r2SCAN gives intermetallic Y2CoCu (P4/mmm) (remark: not the ground state) an elastic stiffness coefficient c12 of 43.55 GPa, an elastic stiffness coefficient c13 of 48.04 GPa, an elastic stiffness coefficient c33 of 131.1 GPa, an elastic stiffness coefficient c44 of 39.48 GPa, a largest on-site spin moment of 1.457 μB and a Hill-averaged Poisson ratio of 0.271.